DFT results

formula	space group	system	experimental value	functional	remark	result
Si₂TiZr	Pmn2₁	(100)-oriented surface, d_slab = 7.4 Å	-	r2SCAN+SOC	-	work function 3.69 eV
CdMg₂O₆Zn₃	P31m	-	-	AM05	-	mean electron mass 0.22 electron masses
hexagonal close-packed Ru	-	(0001)-oriented surface, d_slab = 8.5 Å	-	LDA (VWN)	doubtful: it includes the strain energy of another functional's geometry	surface energy 3.23 J/m²
Al₃GeSi₄Ti₄	C2	-	-	SCAN	doubtful: it includes the strain energy of another functional's geometry	energy of mixing from TiSiGe and TiAlSi in the Fdd2 structure -13.69 meV/atom
Bi6SeS2Te6	-	sheet	-	PBEsol	-	ionization potential 5.43 eV
LiTaO3	Cmcm	(010) surface, 11.3 Å film	-	PBEsol	-	work function 5.38 eV
Hf3ZrO8	Amm2	Nb substituting for Hf (site 2 of 2), 1 in 6	-	PBEsol	-	net spin moment of the cell 0.999 μB
CaCuP	P6₃/mmc	(112̄0)-oriented surface, d_slab = 4.0 Å	-	PBE	doubtful: it includes the strain energy of another functional's geometry	surface energy 1.06 J/m²
GeNi₂Si	Pmc2₁	(010)-oriented surface, d_slab = 11.2 Å	-	PBEsol	-	work function 4.48 eV
InSbSeTe₂	R3m	sheet, 2L	-	PBE+D3(BJ)	-	mean distance to the nearest neighbour 2.895 Å; height between the outermost atoms 16.68 Å; mean spacing of the layers 9.671 Å
Pd₃PtTe₄	P3̄m1	(101̄0)-oriented surface, d_slab = 3.6 Å	-	PBE	doubtful: it includes the strain energy of another functional's geometry	surface energy 0.30 J/m²
C₅GeSi₆	Pmm2	neutral C monovacancy (site 1 of 3), supercell size: 48 atoms	-	r2SCAN	-	mean outward shift of the defect site's first shell of neighbours -0.182 Å; largest shift of a host atom 0.786 Å
BiSbSeTe₂	R3m	-	-	PBE+D3(BJ)	-	energy of formation -0.22 eV per atom
hcp Cu	-	(0001)-oriented surface, d_slab = 6.3 Å	bulk Cu (Fm-3m): band gap 0 eV (a metal, no gap)	PBE	-	theoretical band gap 0.00 eV
Cd₃Se₂Te	P2₁	P replacing Se (site 1 of 2), 1/8 substitution	-	LDA	doubtful: it includes the strain energy of another functional's geometry	substitution energy 1.79 eV
Co₃GeSi₂Ti₃	P6̄2m	Sb replacing Si, 16.7% Sb-doped	-	optB86b-vdW	-	density of states within about 0.4 eV of the Fermi level 0.772 states/eV per atom